Computed values

Q: What does scalar-relativistic ωB97M-V give for a free pair of neutral krypton and ruthenium atoms (lowest-energy state found, with respect to the isolated atoms) (remark: not checked against measurements)?
A: The interaction energy at a separation of 2.4 Å is 0.587 eV, the interaction energy at a separation of 2.6 Å is 0.323 eV, the interaction energy at a separation of 2.8 Å is 0.132 eV, the interaction energy at a separation of 3 Å is 0.045 eV and the interaction energy at a separation of 3.25 Å is 0.001 eV.

Task: estimate the scalar-relativistic CCSD(T) result for a free pair of neutral vanadium and tungsten atoms (lowest-energy state found, with respect to the isolated atoms) (remark: not checked against measurements; lacks spin-orbit coupling, which matters here; less sure, as one determinant describes the pair poorly).
Answer: interaction energy at a separation of 1.8 Å -2.318 eV and interaction energy at a separation of 2 Å -2.600 eV